{"compound": "Rb3LiPu2S6", "space_group": "C2/m", "method": "r²SCAN+rVV10", "electron effective mass [m_e]": 15.00}